First-principles data

| Formula | Space group | Case | experimental value | Theory | Remark | Result |
|---|---|---|---|---|---|---|
| AgIr3 | Pm-3m | - | - | GGA-PBEsol | - | density 19.44 g/cm³; mean distance to the nearest neighbour 2.745 Å; lattice constant a 3.882 Å; mean distance from Ir to its 12 nearest neighbours 2.745 Å; mean distance from Ag to its 12 nearest neighbours 2.745 Å |
| WAsI | Pm | - | - | PET-OMAD-S (machine-learned potential) | doubtful: it includes the strain energy of another functional's geometry | energy of formation 0.18 eV per atom |
| wurtzite AlN | P63mc | (10-10) surface, 16.2 Å film | AlN (P63mc): ionisation energy = 9.5 eV (air-exposed epitaxial film, unchanged after sputter and anneal, synchrotron ARUPS) | revTPSS | - | ionization potential 5.66 eV |
| MnCo (110) | Pm-3m | t_film = 9.9 Å | - | r²SCAN | doubtful: it includes the strain energy of another functional's geometry | surface energy 2.70 J/m² |
| TaNb5CN2 | Cm | - | - | GGA-PBE | - | energy of formation -0.84 eV per atom |
| PbSi3C3Sn | - | neutral Sn-on-Pb antisite in a sheet, 32-atom cell, from the pure elements | - | GGA-PBE | doubtful: it includes the strain energy of another functional's geometry | defect formation energy -0.31 eV |
| HfSnS4 | Imma | Br substituting for S (next to 2 Hf and 1 Sn), 1 in 16 | - | r²SCAN | - | lattice constant a 7.343 Å; lattice constant b 7.345 Å; lattice constant c 10.71 Å; mean distance from the doped site to its 3 nearest neighbours 2.884 Å; change in volume per atom 2.498 % |
| CaPd5 | P6/mmm | point defect Cd_Ca, substitution level 1/6 | - | GGA-PBEsol | - | lattice constant a 5.230 Å; lattice constant c 4.403 Å; mean distance from the doped site to its 18 nearest neighbours 3.254 Å; change in volume per atom -0.592 % |
| TaWN2 | Pmm2 | neutral point defect W_Ta, 32-atom supercell, elemental reference states | - | r²SCAN+SOC | doubtful: it includes the strain energy of another functional's geometry | defect formation energy 2.44 eV |
| Si3N4 | - | (0001) surface slab, thickness t ≈ 7 Å | - | PBE+D3(BJ) | - | ionization potential 5.76 eV |
| W3S5Te | Cm | freestanding sheet, 2L | - | HSE06@PBE | - | calculated smallest direct gap 1.632 eV |
| Zr2TiC3 | Immm | - | - | GGA-PBE | - | density of states within about 0.2 eV of the Fermi level 0.154 states/eV per atom |
| CoNiGeSi | Pmc2_1 | - | - | DFT-LDA | - | density of states within about 0.2 eV of the Fermi level 0.339 states/eV per atom |
| FeCoB2 (100) | Pmn2_1 | t_film = 7.5 Å | - | GGA-PBEsol | - | net moment 0.27 μB per atom |
| GaAlTeO6 | P-421m | - | - | GGA-PBE | - | calculated smallest direct gap 1.295 eV |
| HgZnSSe (11-20) | P3m1 | t_film = 8.0 Å | - | rSCAN | - | ionization potential 5.95 eV |
| ZnCdP2O6 | R3 | - | - | HSE06@PBE | - | calculated band gap 2.56 eV |
| Ag2CuSn | Pmn2_1 | - | - | GGA-PBE | - | density of states within about 0.2 eV of the Fermi level 0.255 states/eV per atom |
| Ti2SiGe3 | C2 | - | - | MACE-MPA-0 (machine-learned potential) | - | volume 15.5 Å³ per atom |
| ZrMoS4 | Pmma | neutral S vacancy (next to 1 Mo and 2 Zr), 24-atom cell | - | rSCAN | - | density of states within about 0.4 eV of the Fermi level 0.446 states/eV per atom |
| RuPdSi4 | R-3m | point defect As_Si (10-fold site), As doping level: 3.57% | - | GGA-PBE | - | density of states within about 0.4 eV of the Fermi level 0.350 states/eV per atom |
| Cd5SeTe4 | R3m | (11-20) surface, 9.1 Å film | - | GGA-PBEsol | - | surface energy 0.26 J/m² |
| Pb3Si2C (100) | I-4m2 | t_film = 6.2 Å | - | MACE-MPA-0 (machine-learned potential) | - | surface energy 0.22 J/m² |
| Na3AgLi4Se4 | P-43m | - | - | PET-OMat-S (machine-learned potential) | - | shear modulus (Hill average) 10.86 GPa; Young's modulus (Hill average) 29.27 GPa; highest zone-centre vibration of the computed cell 308.9 cm⁻¹; energy of mixing from NaLiSe and AgLiSe in the F-43m structure 4.935 meV/atom |